## He (Fm3̄m, cubic), pressure: 4 GPa
HSE06+D3 results
electron effective mass: 0.84 m_0

## C₁₆H₈N₂ (P1̄, triclinic), pressure: 3 GPa
EV93 results
electron effective mass: 1.87 m_0

## ordered Zn₀.₅Hg₀.₅S₀.₅Se₀.₅ (P3m1, trigonal), ε_biax = -4.5% in the (101̄0) plane
GGA-PBEsol results
remark: doubtful: the gap is so narrow that the bands may be inverted
electron effective mass: 0.05 m_0

## TaCu₃S₃Te (R3m, rhombohedral), uniaxially strained by -1% along [11̄00]
SCAN+rVV10 results
remark: doubtful
electron effective mass: 1.10 m_0

## InBPSb (P3m1, trigonal)
HSE results
electron effective mass: 0.26 m_0

## CuSrSeF (P4/nmm, tetragonal), ε_biax = -0.75% in the (001) plane
r²SCAN results
electron effective mass: 0.28 m_0

## PbB₂Te₄ (I422, tetragonal)
AM05 results
remark: doubtful
electron effective mass: 0.44 m_0

## CdHg3Zn4Te8 (P3m1)
r2SCAN+rVV10 results
electron effective mass: 0.05 m_0